Simulation summary

With WC, we obtain for a neutral Cu interstitial in HfGeZrTiO8 (C2) (24-atom cell) a total magnetic moment per cell of 1 μB and a maximum atom-resolved spin moment of 0.689 μB.
Calculations on rhombohedral AlBN2(11-20) (R3m) (4.3 Å film) with HSE03 yield a calculated bandgap energy of 1.92 eV.
With PET-MAD-S 1.6 (machine-learned potential), we obtain for triclinic ordered InSb0.1P0.3As0.6 (P1) an enthalpy of formation of -0.35 eV/atom.
Calculations on a (100) film of HfSi (about 14 Å thick, with Sc for the outermost Hf) with DFT (PBEsol) yield a work function of 2.33 eV.
Calculations on orthorhombic ordered Sn0.125Ge0.875 (Amm2) with r2SCAN+rVV10 yield a DOS within ~0.4 eV of EF of 0.040 states/eV per atom.
Calculations on orthorhombic TiGeSi(010) (Fdd2) (6.5 Å film) with DFT (PBE) (remark: doubtful: it includes the strain energy of another functional's geometry) yield a surface energy γ of 1.67 J m⁻².
With PET-OMat-S (machine-learned potential), we obtain for orthorhombic RhCuAg2 (Cmmm) a G_VRH of 41.98 GPa, a Hill Young's modulus EH of 113.6 GPa, a highest phonon frequency at q = 0 for the cell used in the calculation of 222.4 1/cm, an alloy formation enthalpy from the Cmmm parent compounds RhCu3 and RhAg3 of 76.94 meV per atom, a νH of 0.353 and a longitudinal wave velocity of the polycrystalline aggregate of 4.228 km/s.
Calculations on the (001) surface of cubic TiS2 (Fd-3m) (9.8 Å film) with DFT (PBEsol) yield an E_vac − E_CBM of 5.81 eV.
With DFT (PBE), we obtain for rhombohedral MgPbSSe(11-20) (R3m) (4.0 Å film) an E_vac − E_VBM of 5.33 eV.
With DFT (PBE), we obtain for B on the C site (site 2 of 5) in rhombohedral Hf2NbTi2C5 (R3m) (20% B) a unit cell dimension a of 3.186 angstrom, a c of 39.59 angstrom, an average distance from the dopant site to its 6 nearest neighbors of 2.336 angstrom and a change in cell volume per atom of 2.226 %.
Calculations on a (100) slab of hafnium oxide (HfO2) (about 9 Å thick) with hybrid DFT (HSE06) yield a calculated bandgap energy of 4.61 eV.
With PW91, we obtain for tetragonal PdCu3As2(001) (P-4m2) (17.7 Å film) (remark: doubtful: it includes the strain energy of another functional's geometry) a surface energy γ of 0.64 J m⁻².